At the r2SCAN level, LiY2Sc3Si2Te (#139) (remark: the magnetic order is undecided) shows a largest local moment of 0.33 μB, a spontaneous magnetization of 0.13 T, a magnitude of the spin polarisation of the Fermi-level density of states of 41 % and an energy advantage of parallel spin alignment over the best alternative arrangement of 0.3 meV per magnetic atom.